HSE06 gives KNa2AsO4 in Pmn21 a theoretical smallest direct gap of 5.52 eV and a theoretical band gap with SOC of 5.45 eV.
GW (G₀W₀@r2SCAN) predicts that BaYZn3GaO7 in P63mc has a theoretical smallest direct gap of 4.65 eV, a quasiparticle residue at the top of the valence band of 0.77, a quasiparticle weight at the conduction band minimum of 0.84, a theoretical band gap with SOC of 4.64 eV and a theoretical direct band gap with SOC of 4.64 eV.
HSE06 predicts that AgBS2 in P21 has a theoretical smallest direct gap of 2.69 eV and a theoretical band gap with SOC of 2.57 eV.
HSE06 gives RuOsP4 in P2/m a theoretical smallest direct gap of 1.81 eV, a theoretical band gap with SOC of 1.19 eV and a theoretical direct band gap with SOC of 1.77 eV.